[r²SCAN+rVV10] isolated Au adatom at a close-packed step edge of Pt(100) (remark: the program warned about an electronic state): nearest-neighbour distance to Pt at the foot of the step = 2.71 Å, Bader charge at the step's foot = 0.00 e, magnitude of the Hirshfeld spin moment at the step's foot = 0.00 μ_B